DFT-PBEsol run on D03-ordered triiron aluminide, at 5 GPa (remark: without LO-TO splitting) finished: highest zone-center phonon frequency = 383 cm-1